{"compound": "intermetallic Fe5PtCoNi3", "space_group": "P4mm, #99", "system": "-1.6% biaxial strain in the (001) plane", "method": "r²SCAN", "calculated band gap [eV]": 0.0}
{"compound": "CO2", "space_group": "C2/m, #12", "method": "r2SCAN+rVV10", "calculated band gap [eV]": 7.0}
{"compound": "Ca4SnSiO8", "space_group": "Cmmm, #65", "method": "vdW-DF2", "calculated band gap [eV]": 3.7}
{"compound": "intermetallic Co3Cd2", "space_group": "P4/mmm, #123", "method": "PBEsol", "calculated band gap [eV]": 0.0}
{"compound": "intermetallic Co2Cu3Al3", "space_group": "Pmmm, #47", "method": "HSE06", "calculated band gap [eV]": 0.0}
{"compound": "Y4Ag2ZnGa", "space_group": "R-3m", "system": "+1.12% shear strain between [1-100] and [11-20]", "method": "HSE06", "calculated band gap [eV]": 0.0}
{"compound": "Nb2AlW12", "space_group": "I4/m", "method": "HSE06", "calculated band gap [eV]": 0.0}
{"compound": "NiGe2 (nickel germanide)", "space_group": "Cmce, #64", "method": "SCAN", "calculated band gap [eV]": 0.0}
{"compound": "Ga3AlSe2S2", "space_group": "P3m1, #156", "system": "+2.4% uniaxial strain along [1-100]", "method": "HSE06+D3", "calculated band gap [eV]": 2.0}
{"compound": "A15 Nb3Al", "system": "at 3 GPa", "method": "PBEsol", "calculated band gap [eV]": 0.0, "experiment": "Nb3Al (Pm-3n) at ambient pressure: band gap 0 eV (a metal, no gap)"}
{"compound": "MnSnSe4 (manganese tin selenide)", "space_group": "P2/m, #10", "system": "spins up-up-down-down", "method": "HISS", "calculated band gap [eV]": 0.0}
{"compound": "PtO (platinum oxide)", "space_group": "P6_3mc, #186", "method": "HSE06", "calculated band gap [eV]": 0.0, "experiment": "PtO (phase not stated): band gap 1.3 eV (anodic passive film on the metal)"}